Computed values

With HISS, we obtain for Sn2C9Si [P3m1] (remark: doubtful: this method may have relaxed the cell to another structure than the given one) a mean density of states in a window of roughly ±0.4 eV centred on EF of 0.092 states/eV per atom.
With LDA, we obtain for NiB [P21/m] a mean density of states in a window of roughly ±0.4 eV centred on EF of 0.300 states/eV per atom.
With LDA, we obtain for ScNi [R-3m] a mean density of states in a window of roughly ±0.4 eV centred on EF of 0.675 states/eV per atom.
Calculations on ordered Mg0.6Zn0.4 [Immm] with r2SCAN yield a mean density of states in a window of roughly ±0.4 eV centred on EF of 0.296 states/eV per atom.
Calculations on Rh3Au [Pm-3m] with LDA (VWN) yield a mean density of states in a window of roughly ±0.4 eV centred on EF of 1.747 states/eV per atom and a maximum local spin moment of 0.000 μB.
Calculations on Zr6NiInGa [P-6] with OFR2 yield a mean density of states in a window of roughly ±0.4 eV centred on EF of 1.109 states/eV per atom and a mixing enthalpy with respect to P-62m Zr6NiIn2 and P-62m Zr6NiGa2 of -1.034 meV atom⁻¹.
Calculations on V3Cr2W7 [Immm] (+3.6% equibiaxial strain in (100)) with HSE12s yield a mean density of states in a window of roughly ±0.4 eV centred on EF of 0.444 states/eV per atom, an E_strain of 44.47 meV atom⁻¹ and an average in-plane stress (tensile positive) of 12.49 GPa.
With HSE06, we obtain for ordered YTe1.25Se0.75 [Fmm2] a mean density of states in a window of roughly ±0.4 eV centred on EF of 0.140 states/eV per atom.
With LDA, we obtain for Mg3ZnZr4Rh4 [I4mm] a mean density of states in a window of roughly ±0.4 eV centred on EF of 0.635 states/eV per atom.
With PBEsol, we obtain for rock salt ScN a mean density of states in a window of roughly ±0.4 eV centred on EF of 0.043 states/eV per atom, a GH of 166.6 GPa, a VRH Young's modulus of 396.9 GPa, an elastic stiffness coefficient c11 of 430.0 GPa, an elastic stiffness coefficient c12 of 106.3 GPa and an elastic stiffness coefficient c44 of 169.8 GPa.
With BEEF-vdW, we obtain for La2Ru4Si3GeN2 [Amm2] a mean density of states in a window of roughly ±0.4 eV centred on EF of 0.423 states/eV per atom.
Calculations on Pt3RhCu2Al6 [I4mm] (-1% biaxial strain in the (001) plane) with N12 yield a mean density of states in a window of roughly ±0.4 eV centred on EF of 0.337 states/eV per atom, an E_strain of 1.954 meV atom⁻¹ and an average in-plane stress (tensile positive) of -1.671 GPa.
With LDA (VWN), we obtain for ordered Ba0.25Ca0.75Al2 [P3m1] a mean density of states in a window of roughly ±0.4 eV centred on EF of 0.493 states/eV per atom.
Calculations on ZrCo5 [F-43m] with PBEsol yield a mean density of states in a window of roughly ±0.4 eV centred on EF of 1.353 states/eV per atom, a spin polarisation of the electronic states near the Fermi level of -67.81 %, a GH of 82.36 GPa, a VRH Young's modulus of 218.3 GPa, an elastic stiffness coefficient c11 of 304.2 GPa and an elastic stiffness coefficient c12 of 160.8 GPa.
Calculations on HfMo3Zr2C2N4 [Amm2] with LDA yield a mean density of states in a window of roughly ±0.4 eV centred on EF of 0.512 states/eV per atom.
With optPBE-vdW, we obtain for NbGeSe [P4/nmm] (remark: doubtful: the cells may differ in a second way, such as a distortion that only some of them made, so their differences needn't come from the stated change) a mean density of states in a window of roughly ±0.4 eV centred on EF of 0.536 states/eV per atom.
With HSE06, we obtain for BaSrMn2Sn2Sb2 [Amm2] a mean density of states in a window of roughly ±0.4 eV centred on EF of 0.300 states/eV per atom, a spin polarisation of the electronic states near the Fermi level of -10.46 %, a maximum local spin moment of 4.536 μB and a mixing enthalpy with respect to Cmcm BaMnSnSb and Cmcm SrMnSnSb of 2.668 meV atom⁻¹.
Calculations on KTiF2BrCl [I4/mmm] with r²SCAN+SOC yield a mean density of states in a window of roughly ±0.4 eV centred on EF of 0.368 states/eV per atom, a maximum local spin moment of 0.955 μB and a max. abs. orbital moment on a single atom of 0.040 μB.
Calculations on Hf4Al2SiGe3 [Cm] with SOGGA yield a mean density of states in a window of roughly ±0.4 eV centred on EF of 0.385 states/eV per atom and a mixing enthalpy with respect to Immm Hf2AlSi2 and Immm Hf2AlGe2 of 3.237 meV atom⁻¹.
Calculations on C4Nb5Mo3 [Cm] with vdW-DF-cx yield a mean density of states in a window of roughly ±0.4 eV centred on EF of 0.446 states/eV per atom.
With AM05, we obtain for La3AlC [Pm-3m] a mean density of states in a window of roughly ±0.4 eV centred on EF of 0.804 states/eV per atom.
Calculations on ordered PtSe1.2Te0.8 [P3m1] (uniaxial ε_[11-20] = +2.25%, ε⊥ = 0) with rVV10 yield a mean density of states in a window of roughly ±0.4 eV centred on EF of 0.377 states/eV per atom, an E_strain of 5.334 meV atom⁻¹ and a uniaxial stress (+ tensile, − compressive) of 3.173 GPa.
Calculations on ordered NbS1.25Se0.75 [P3m1] with rVV10 yield a mean density of states in a window of roughly ±0.4 eV centred on EF of 0.743 states/eV per atom, a GH of 18.32 GPa, a VRH Young's modulus of 48.84 GPa, an elastic stiffness coefficient c11 of 150.3 GPa, an elastic stiffness coefficient c12 of 55.90 GPa and an elastic stiffness coefficient c13 of 14.69 GPa.
With GAM, we obtain for LaAuZn2Ge [Fmm2] a mean density of states in a window of roughly ±0.4 eV centred on EF of 0.449 states/eV per atom.